{"compound": "monoclinic MoO6Tm2", "space_group": "C2/c, no. 15", "method": "r2SCAN", "B0 [GPa]": 139}
{"compound": "monoclinic N6Ta3Zr", "space_group": "P2_1/m, no. 11", "method": "r2SCAN", "B0 [GPa]": 295}